DFT results

Compound & Symmetry & System & observed & Method & Result \\
\hline
GeOs₂Si₂ & Pbcn & temperature: 300 & - & Boltzmann equation in r2SCAN & average lattice thermal conductivity at 300 K (r2SCAN) 5.92 W/m·K; average frequency-normalised phonon broadening at 300 K at the r2SCAN level 1.2 %; off-diagonal share of the lattice thermal conductivity at 300 K from r2SCAN Boltzmann transport 6.00 % \\
Be₇GeN₆ & C222 & temperature: 300 & - & Boltzmann equation in r2SCAN & average lattice thermal conductivity at 300 K (r2SCAN) 31.1 W/m·K; minimum principal component of κph(300 K) from the BTE at the r²SCAN level 27.14 W/m·K; highest-to-lowest directional ratio of lattice thermal conductivity κl at 300 K obtained by solving the BTE with r2SCAN force constants 1.27; average relative linewidth ⟨Γ/ω⟩ at 300 K from the r2SCAN phonon Boltzmann equation 0.63 %; off-diagonal share of the lattice thermal conductivity at 300 K from r2SCAN Boltzmann transport 1.45 % \\
Be₁₅O₁₆Zn & P3m1 & temperature: 300 & - & Boltzmann equation in r2SCAN & average lattice thermal conductivity at 300 K (r2SCAN) 135.2 W/m·K; average relative linewidth ⟨Γ/ω⟩ at 300 K from the r2SCAN phonon Boltzmann equation 0.26 %; off-diagonal share of the lattice thermal conductivity at 300 K from r2SCAN Boltzmann transport 0.43 % \\
AsHTh & P6₃/mmc & temperature: 300 & - & Boltzmann equation in r2SCAN & average lattice thermal conductivity at 300 K (r2SCAN) 20.7 W/m·K; minimum principal component of κph(300 K) from the BTE at the r²SCAN level 17.33 W/m·K; highest-to-lowest directional ratio of lattice thermal conductivity κl at 300 K obtained by solving the BTE with r2SCAN force constants 1.29; average relative linewidth ⟨Γ/ω⟩ at 300 K from the r2SCAN phonon Boltzmann equation 0.37 %; off-diagonal share of the lattice thermal conductivity at 300 K from r2SCAN Boltzmann transport 0.18 % \\
ordered Ga₀.₂Al₀.₈As & I4̄ & temperature: 300 & - & Boltzmann equation in r2SCAN & average lattice thermal conductivity at 300 K (r2SCAN) 46.3 W/m·K; minimum principal component of κph(300 K) from the BTE at the r²SCAN level 44.72 W/m·K; highest-to-lowest directional ratio of lattice thermal conductivity κl at 300 K obtained by solving the BTE with r2SCAN force constants 1.05; average relative linewidth ⟨Γ/ω⟩ at 300 K from the r2SCAN phonon Boltzmann equation 0.32 %; off-diagonal share of the lattice thermal conductivity at 300 K from r2SCAN Boltzmann transport 0.27 % \\
Sr₃MgSi₂O₈ (tristrontium magnesium disilicate) & C2/c & temperature: 300 & - & Boltzmann equation in r2SCAN & average lattice thermal conductivity at 300 K (r2SCAN) 1.97 W/m·K; minimum principal component of κph(300 K) from the BTE at the r²SCAN level 1.84 W/m·K; highest-to-lowest directional ratio of lattice thermal conductivity κl at 300 K obtained by solving the BTE with r2SCAN force constants 1.16; average frequency-normalised phonon broadening at 300 K at the r2SCAN level 3.5 %; off-diagonal share of the lattice thermal conductivity at 300 K from r2SCAN Boltzmann transport 29.66 % \\
AlF₆LiMg & P312 & temperature: 300 & - & Boltzmann equation in r2SCAN & average lattice thermal conductivity at 300 K (r2SCAN) 7.9 W/m·K; minimum principal component of κph(300 K) from the BTE at the r²SCAN level 7.73 W/m·K; highest-to-lowest directional ratio of lattice thermal conductivity κl at 300 K obtained by solving the BTE with r2SCAN force constants 1.05; average relative linewidth ⟨Γ/ω⟩ at 300 K from the r2SCAN phonon Boltzmann equation 1.80 %; off-diagonal share of the lattice thermal conductivity at 300 K from r2SCAN Boltzmann transport 6.00 % \\
AsGeO₆Y & P312 & temperature: 300 & - & Boltzmann equation in r2SCAN & average lattice thermal conductivity at 300 K (r2SCAN) 14.9 W/m·K; minimum principal component of κph(300 K) from the BTE at the r²SCAN level 11.53 W/m·K; highest-to-lowest directional ratio of lattice thermal conductivity κl at 300 K obtained by solving the BTE with r2SCAN force constants 1.43; average relative linewidth ⟨Γ/ω⟩ at 300 K from the r2SCAN phonon Boltzmann equation 0.98 %; off-diagonal share of the lattice thermal conductivity at 300 K from r2SCAN Boltzmann transport 1.80 % \\
LaFe6Pt2TlSb24 & R-3 & temperature: 300 & - & Boltzmann equation in r2SCAN & average lattice thermal conductivity at 300 K (r2SCAN) 2.44 W/m·K; minimum principal component of κph(300 K) from the BTE at the r²SCAN level 2.30 W/m·K; highest-to-lowest directional ratio of lattice thermal conductivity κl at 300 K obtained by solving the BTE with r2SCAN force constants 1.10; average relative linewidth ⟨Γ/ω⟩ at 300 K from the r2SCAN phonon Boltzmann equation 0.80 %; off-diagonal share of the lattice thermal conductivity at 300 K from r2SCAN Boltzmann transport 9.00 % \\
Ag₃P₆Sn₅ & I4̄3m & temperature: 300 & - & Boltzmann equation in r2SCAN & average lattice thermal conductivity at 300 K (r2SCAN) 0.58 W/m·K; minimum principal component of κph(300 K) from the BTE at the r²SCAN level 0.58 W/m·K; highest-to-lowest directional ratio of lattice thermal conductivity κl at 300 K obtained by solving the BTE with r2SCAN force constants 1.00; average relative linewidth ⟨Γ/ω⟩ at 300 K from the r2SCAN phonon Boltzmann equation 6.90 %; off-diagonal share of the lattice thermal conductivity at 300 K from r2SCAN Boltzmann transport 41.00 % \\
In₂P₁₂Zn₁₅ & C2/c & temperature: 300 & - & Boltzmann equation in r2SCAN & average lattice thermal conductivity at 300 K (r2SCAN) 0.67 W/m·K; minimum principal component of κph(300 K) from the BTE at the r²SCAN level 0.50 W/m·K; highest-to-lowest directional ratio of lattice thermal conductivity κl at 300 K obtained by solving the BTE with r2SCAN force constants 1.51; average relative linewidth ⟨Γ/ω⟩ at 300 K from the r2SCAN phonon Boltzmann equation 7.09 %; off-diagonal share of the lattice thermal conductivity at 300 K from r2SCAN Boltzmann transport 65.62 % \\
CdGa₄N₄O & P3m1 & temperature: 300 & - & Boltzmann equation in r2SCAN & average lattice thermal conductivity at 300 K (r2SCAN) 50.7 W/m·K; minimum principal component of κph(300 K) from the BTE at the r²SCAN level 17.71 W/m·K; highest-to-lowest directional ratio of lattice thermal conductivity κl at 300 K obtained by solving the BTE with r2SCAN force constants 3.80; average relative linewidth ⟨Γ/ω⟩ at 300 K from the r2SCAN phonon Boltzmann equation 0.34 %; off-diagonal share of the lattice thermal conductivity at 300 K from r2SCAN Boltzmann transport 0.31 % \\
B₆O₁₈Ra₇Th & R3̄ & temperature: 300 & - & Boltzmann equation in r2SCAN & average lattice thermal conductivity at 300 K (r2SCAN) 0.65 W/m·K; minimum principal component of κph(300 K) from the BTE at the r²SCAN level 0.59 W/m·K; highest-to-lowest directional ratio of lattice thermal conductivity κl at 300 K obtained by solving the BTE with r2SCAN force constants 1.31; average relative linewidth ⟨Γ/ω⟩ at 300 K from the r2SCAN phonon Boltzmann equation 6.27 %; off-diagonal share of the lattice thermal conductivity at 300 K from r2SCAN Boltzmann transport 47.08 % \\
Be₂H₆Mg & P3̄1m & temperature: 300 & - & Boltzmann equation in r2SCAN & average lattice thermal conductivity at 300 K (r2SCAN) 16.3 W/m·K; minimum principal component of κph(300 K) from the BTE at the r²SCAN level 14.98 W/m·K; highest-to-lowest directional ratio of lattice thermal conductivity κl at 300 K obtained by solving the BTE with r2SCAN force constants 1.27; average relative linewidth ⟨Γ/ω⟩ at 300 K from the r2SCAN phonon Boltzmann equation 3.21 %; off-diagonal share of the lattice thermal conductivity at 300 K from r2SCAN Boltzmann transport 2.66 % \\
CsVO₃ (caesium metavanadate) & Pbcm & temperature: 300 & - & Boltzmann equation in r2SCAN & average lattice thermal conductivity at 300 K (r2SCAN) 0.93 W/m·K; minimum principal component of κph(300 K) from the BTE at the r²SCAN level 0.46 W/m·K; highest-to-lowest directional ratio of lattice thermal conductivity κl at 300 K obtained by solving the BTE with r2SCAN force constants 3.69; average relative linewidth ⟨Γ/ω⟩ at 300 K from the r2SCAN phonon Boltzmann equation 8.00 %; off-diagonal share of the lattice thermal conductivity at 300 K from r2SCAN Boltzmann transport 22.00 % \\
Rb₂SiTe₄Zn & I4̄2m & temperature: 300 & - & Boltzmann equation in r2SCAN & average lattice thermal conductivity at 300 K (r2SCAN) 1.03 W/m·K; minimum principal component of κph(300 K) from the BTE at the r²SCAN level 0.64 W/m·K; highest-to-lowest directional ratio of lattice thermal conductivity κl at 300 K obtained by solving the BTE with r2SCAN force constants 2.81; average relative linewidth ⟨Γ/ω⟩ at 300 K from the r2SCAN phonon Boltzmann equation 2.46 %; off-diagonal share of the lattice thermal conductivity at 300 K from r2SCAN Boltzmann transport 8.12 % \\
AsKLi₂ & Pmmn & temperature: 300 & - & Boltzmann equation in r2SCAN & average lattice thermal conductivity at 300 K (r2SCAN) 2.58 W/m·K; minimum principal component of κph(300 K) from the BTE at the r²SCAN level 1.44 W/m·K; highest-to-lowest directional ratio of lattice thermal conductivity κl at 300 K obtained by solving the BTE with r2SCAN force constants 2.84; average relative linewidth ⟨Γ/ω⟩ at 300 K from the r2SCAN phonon Boltzmann equation 2.80 %; off-diagonal share of the lattice thermal conductivity at 300 K from r2SCAN Boltzmann transport 4.00 % \\
CuGaGe₄Ni₄Ti₅ & R3m & temperature: 300 & - & Boltzmann equation in r2SCAN & average lattice thermal conductivity at 300 K (r2SCAN) 18.7 W/m·K; minimum principal component of κph(300 K) from the BTE at the r²SCAN level 16.73 W/m·K; highest-to-lowest directional ratio of lattice thermal conductivity κl at 300 K obtained by solving the BTE with r2SCAN force constants 1.17; average relative linewidth ⟨Γ/ω⟩ at 300 K from the r2SCAN phonon Boltzmann equation 0.34 %; off-diagonal share of the lattice thermal conductivity at 300 K from r2SCAN Boltzmann transport 1.72 % \\
ordered In₀.₂₅Al₀.₇₅As & I4̄2m & temperature: 300 & - & Boltzmann equation in r2SCAN & average lattice thermal conductivity at 300 K (r2SCAN) 28.4 W/m·K; minimum principal component of κph(300 K) from the BTE at the r²SCAN level 25.60 W/m·K; highest-to-lowest directional ratio of lattice thermal conductivity κl at 300 K obtained by solving the BTE with r2SCAN force constants 1.16; average relative linewidth ⟨Γ/ω⟩ at 300 K from the r2SCAN phonon Boltzmann equation 0.35 %; off-diagonal share of the lattice thermal conductivity at 300 K from r2SCAN Boltzmann transport 0.32 % \\
CdAlSbTe & R3m & temperature: 300 & - & Boltzmann equation in r2SCAN & average lattice thermal conductivity at 300 K (r2SCAN) 8.8 W/m·K; minimum principal component of κph(300 K) from the BTE at the r²SCAN level 7.29 W/m·K; highest-to-lowest directional ratio of lattice thermal conductivity κl at 300 K obtained by solving the BTE with r2SCAN force constants 1.31; average relative linewidth ⟨Γ/ω⟩ at 300 K from the r2SCAN phonon Boltzmann equation 0.88 %; off-diagonal share of the lattice thermal conductivity at 300 K from r2SCAN Boltzmann transport 0.42 % \\
beta-cristobalite silicon dioxide & I4̄2d & temperature: 300 & SiO2 (amorphous, fused quartz glass): thermal conductivity = 1.4 W/(m K) & Boltzmann equation in r2SCAN & average lattice thermal conductivity at 300 K (r2SCAN) 11.5 W/m·K; minimum principal component of κph(300 K) from the BTE at the r²SCAN level 10.71 W/m·K; highest-to-lowest directional ratio of lattice thermal conductivity κl at 300 K obtained by solving the BTE with r2SCAN force constants 1.12; average relative linewidth ⟨Γ/ω⟩ at 300 K from the r2SCAN phonon Boltzmann equation 2.58 %; off-diagonal share of the lattice thermal conductivity at 300 K from r2SCAN Boltzmann transport 4.59 % \\
AlN₃SiZn & P2₁ & temperature: 300 & - & Boltzmann equation in r2SCAN & average lattice thermal conductivity at 300 K (r2SCAN) 53.3 W/m·K; average relative linewidth ⟨Γ/ω⟩ at 300 K from the r2SCAN phonon Boltzmann equation 0.53 %; off-diagonal share of the lattice thermal conductivity at 300 K from r2SCAN Boltzmann transport 0.53 % \\
Mg₂NbO₆Sc & R3 & temperature: 300 & - & Boltzmann equation in r2SCAN & average lattice thermal conductivity at 300 K (r2SCAN) 8.9 W/m·K; minimum principal component of κph(300 K) from the BTE at the r²SCAN level 8.78 W/m·K; highest-to-lowest directional ratio of lattice thermal conductivity κl at 300 K obtained by solving the BTE with r2SCAN force constants 1.03; average relative linewidth ⟨Γ/ω⟩ at 300 K from the r2SCAN phonon Boltzmann equation 1.60 %; off-diagonal share of the lattice thermal conductivity at 300 K from r2SCAN Boltzmann transport 4.00 % \\
CaPd3O6 & Cmmm & temperature: 300 & - & Boltzmann equation in r2SCAN & average lattice thermal conductivity at 300 K (r2SCAN) 42.7 W/m·K; minimum principal component of κph(300 K) from the BTE at the r²SCAN level 37.01 W/m·K; highest-to-lowest directional ratio of lattice thermal conductivity κl at 300 K obtained by solving the BTE with r2SCAN force constants 1.27; average relative linewidth ⟨Γ/ω⟩ at 300 K from the r2SCAN phonon Boltzmann equation 0.59 %; off-diagonal share of the lattice thermal conductivity at 300 K from r2SCAN Boltzmann transport 0.50 % \\